Calculated properties

1. ordered Hf<sub>0.5</sub>Zr<sub>0.5</sub>O<sub>2</sub> (010) [Pc], 15.1 Å film: PBEsol mean nearest-neighbour (NN) spacing 2.058 Å, film thickness measured between the outermost atomic centers 14.29 Å, shortest interatomic distance 1.959 Å
2. wurtzite gallium arsenide (11-20), 6.0 Å film: PBE+D3 valence band maximum below the vacuum level 5.16 eV [experiment: GaAs (F-43m): ionisation energy = 5.5 eV (photoemission threshold)]
3. SnGeSe4 [C2/m], sheet, 2 layers: HSEsol theoretical energy gap 0.68 eV
4. CoRh (100) [Pmmn], 9.1 Å film: LDA net magnetization 0.94 μB/atom
5. Ga2AlN3 [P3m1], (11-20) surface, 8.0 Å film: r²SCAN+rVV10 valence band maximum below the vacuum level 5.85 eV
6. ordered Mg<sub>0.6</sub>Zn<sub>0.4</sub>O (001) [Immm], 22.7 Å film: PBE+D2 valence band maximum below the vacuum level 5.72 eV
7. VTiTa<sub>2</sub>Se<sub>8</sub> [C2/m]: vdW-DF-C09 net magnetization 0.17 μB/atom
8. ZrHfBr4Cl2 [C2/m]: rev-vdW-DF2 average bond length from Cl to its 2 closest atoms 2.533 Å, average bond length from Br to its 2 closest atoms 2.686 Å